Computed values

When the MnP-type nickel germanide (001) surface (5.7 Å thick film) is calculated with PET-OMAD-S (machine-learned potential), the surface energy is 1.44 J/m2.

When the Al2GeSiO7 (010) surface (No. 8) (11.8 Å thick film) is calculated with PBEsol, the surface energy is 1.74 J/m2.

We ran PBE+D3(BJ) on the (11-20) surface of Cd2SSe (P3m1) (6.4 Å film) (remark: doubtful: it includes the strain energy of another functional's geometry) and found that its surface energy is 0.46 J/m2.

When the (110) surface of MgZnO2 (P4/mmm) (17.0 Å film) is calculated with CHGNet 0.3.0 (machine-learned potential), the surface energy is 0.56 J/m2.